Computed values

[ωB97M-V/SMD//B3LYP-D4] aqueous oxidation of the Si-Si bond of Si(NH2)3-SiH3 (a cluster model of silicon-rich nitride) by peracetic acid, 1 M etchant, +3 explicit H2O, multi-step oxidation (remark: this method missed its lab check): Δ‡G at 25 °C (greatest increase from the reactants or any preceding local minimum) = 35.8 kJ/mol, log10 k (Eyring, per bond, k in s⁻¹, 25 °C, 1 M etchant) = 6.5, dilute-limit log k at 25 °C (k = second-order Eyring rate constant per bond in M⁻¹ s⁻¹) = 6.5
[LC-ωPBE-D3(BJ)/SMD//B3LYP-D4] Si–N bond scission by NH4⁺/HF2⁻ in water for the Si(NH2)(OH)2-NHSiH3 cluster model of silicon nitride, 3 additional explicit water molecules, 1 M preassociated etchant, associative pathway (remark: this method missed its lab check; probably overstates the barrier, as another protonated group would leave first; ωB97M-V's Si-N barriers are far below those from measured etch rates): Δ‡G at 25 °C (greatest increase from the reactants or any preceding local minimum) = 45.6 kJ/mol, decadic logarithm of the Eyring–Polanyi rate per bond in s⁻¹ at 25 °C with the pre-formed etchant complex at 1 mol dm⁻³ = 4.8
[LC-ωPBE-D3(BJ)/SMD//B3LYP-D4] aqueous cleavage of the Si-O bond of Si(OH)3-OSO2OH (a cluster model of SiO2 in sulfuric acid) by H2PO4⁻, 3 additional explicit water molecules, 1 M etchant, associative mechanism (remark: this method missed its lab check): Δ‡G at 25 °C (greatest increase from the reactants or any preceding local minimum) = 28.1 kJ/mol, log10 k (Eyring, per bond, k in s⁻¹, 25 °C, 1 M etchant) = 7.9
[r2SCAN-D4/SMD//B3LYP-D4] Si-C scission of SiF3-C6H5 by F⁻ in water, modelling a low-k film before or after plasma exposure, 3 additional explicit H₂O, etchant at 1 mol L⁻¹, alternative pathway (associative) rather than the lowest found (remark: this method missed its lab check; rough, as a constrained structure stands in for a saddle): Δ‡G at 25 °C (greatest increase from the reactants or any preceding local minimum) = 103.8 kJ/mol
[LC-ωPBE-D3(BJ)/SMD//B3LYP-D4] the aqueous cleavage of the W-O bond of WO2(OH)-OWO2OH (a cluster model of WO3) by water (helped by NH3), 3 further explicit waters, etchant at 1 mol/L, hydrolysis (remark: this method missed its lab check; the vibrations don't confirm a saddle; the metal has fewer neighbors than in many solids, so may react far more easily than its film; the metal may hold too few waters; ωB97M-V's barriers on metals are below measured ones; forms with a further bridge, which can be much lower, were left out): Δ‡G at 25 °C (greatest increase from the reactants or any preceding local minimum) = 44.7 kJ/mol, log10 k (Eyring, per bond, k in s⁻¹, 25 °C, 1 M etchant) = 5.0
[LC-ωPBE-D3(BJ)/SMD//B3LYP-D4] Si–N bond cleavage by aqueous HF2⁻ in the silicon nitride cluster model Si(NH2)3-NH2, 2 additional explicit water molecules, 1 M etchant, associative mechanism (remark: this method missed its lab check; ωB97M-V's Si-N barriers are far below those from measured etch rates): Δ‡G at 25 °C (greatest increase from the reactants or any preceding local minimum) = 43.2 kJ/mol, log10 k (Eyring, per bond, k in s⁻¹, 25 °C, 1 M etchant) = 5.2
[r2SCAN-D4/SMD//B3LYP-D4] aqueous Si-N scission with H2F3⁻ as the etching species (Si(CH3)2(NH2)-NHSiH3 cluster for SiCN), 3 additional explicit water molecules, 1 M etchant, associative mechanism (remark: this method missed its lab check; probably overstates the barrier, as another protonated group would leave first; ωB97M-V's Si-N barriers are far below those from measured etch rates): Δ‡G at 25 °C (greatest increase from the reactants or any preceding local minimum) = 43.4 kJ/mol, log10 k (Eyring, per bond, k in s⁻¹, 25 °C, 1 M etchant) = 5.2
[ωB97M-V/C-PCM//B3LYP-D4] reaction in which water breaks the Si-F bond of aqueous Si(OH)3-F, no further explicit solvent waters, etchant at 1 M, associative pathway (remark: this method missed its lab check): Δ‡G at 25 °C (greatest increase from the reactants or any preceding local minimum) = 132.6 kJ/mol, log₁₀(k_TST/s⁻¹) per bond (pure H₂O, 25 °C) = -10.4
[ωB97M-V/C-PCM//B3LYP-D4] B-O bond breaking by aqueous HF etchant in a B(OH)2-OSi(OH)3 cluster model of BSG (borosilicate glass), 2 additional explicit H₂O, etchant at 1 mol L⁻¹, alternative pathway (associative) rather than the lowest found (remark: this method missed its lab check): Δ‡G at 25 °C (greatest increase from the reactants or any preceding local minimum) = 70.9 kJ/mol
[ωB97M-V/C-PCM//B3LYP-D4] the aqueous cleavage of the Si-O bond of Si(OSiH3)(OH)2-OSiH3 (a cluster model of SiO2) by OH⁻, 1 further explicit water, etchant at 1 mol/L, associative path (remark: this method missed its lab check; with so few waters the barrier may be far off): Δ‡G at 25 °C (greatest increase from the reactants or any preceding local minimum) = 46.6 kJ/mol, log10 k (Eyring, per bond, k in s⁻¹, 25 °C, 1 M etchant) = 4.6
[ωB97M-V/SMD//B3LYP-D4] Hf-N bond-breaking reaction in wet etching of an oxidized hafnium nitride surface (modeled as the cluster HfF3-NHHf(OH)3) by aqueous OH⁻, 3 additional explicit water molecules, 1 M etchant, hydrolysis (remark: this method missed its lab check; the metal has fewer neighbors than in many solids, so may react far more easily than its film; the metal may hold too few waters; ωB97M-V's barriers on metals are below measured ones; forms with a further bridge, which can be much lower, were left out): Δ‡G at 25 °C (greatest increase from the reactants or any preceding local minimum) = 85.2 kJ/mol, log10 k (Eyring, per bond, k in s⁻¹, 25 °C, 1 M etchant) = -2.1
[LC-ωPBE-D3(BJ)/SMD//B3LYP-D4] Sn-O bond breaking by H2O2(aq), without O-O scission, in SnO modeled as a Sn(OH)-OSnOH cluster, with 3 extra explicit water molecules and 1 M etchant, via a direct route with no adduct, other than the lowest route identified (remark: this method missed its lab check; the metal has fewer neighbors than in many solids, so may react far more easily than its film; the metal may hold too few waters; ωB97M-V's barriers on metals are below measured ones; forms with a further bridge, which can be much lower, were left out): Δ‡G at 25 °C (greatest increase from the reactants or any preceding local minimum) = 44.7 kJ/mol